DFT results

BiIn2Pt8 in P4/mmm / r2SCAN meta-GGA / calculated band gap with spin-orbit coupling: 0.00 eV
FeTe12V5 in P21/m / r²SCAN+rVV10 / calculated band gap with spin-orbit coupling: 0.00 eV
Cu2O5Pt in C2/c / r²SCAN+U / calculated band gap with spin-orbit coupling: 0.00 eV
MoSb2 in Cmc21 / HSE06 hybrid DFT / calculated band gap with spin-orbit coupling: 0.00 eV
CrMnPt6 in P-6m2 / r2SCAN meta-GGA / calculated band gap with spin-orbit coupling: 0.00 eV
Co2IrRu in I-4m2 / r2SCAN meta-GGA / calculated band gap with spin-orbit coupling: 0.00 eV
Au2GaNb in P4/mmm / r2SCAN meta-GGA / calculated band gap with spin-orbit coupling: 0.00 eV
AgTe4Y5 in I4/m / HSE06 hybrid DFT / calculated band gap with spin-orbit coupling: 0.00 eV
CPbTm3 in Pm-3m / r2SCAN meta-GGA (remark: 4f levels left out) / calculated band gap with spin-orbit coupling: 0.00 eV
Ba2BiGe2 in P4/mbm / r²SCAN+rVV10 / calculated band gap with spin-orbit coupling: 0.00 eV
LiSn2SeS3 in R-3m / HSE06 hybrid DFT / calculated band gap with spin-orbit coupling: 0.00 eV
Ca3Mn2CmO8 in P4mm / r²SCAN+U / calculated band gap with spin-orbit coupling: 0.00 eV
CrTaTe4 in C2/m / r²SCAN+rVV10 / calculated band gap with spin-orbit coupling: 0.00 eV
zinc-blende BiIn / HSE06 hybrid DFT / calculated band gap with spin-orbit coupling: 0.00 eV
BaPtSb2 in P2/m / r²SCAN+rVV10 / calculated band gap with spin-orbit coupling: 0.00 eV
Ir2Sc2Zn in C2/c / r2SCAN meta-GGA / calculated band gap with spin-orbit coupling: 0.00 eV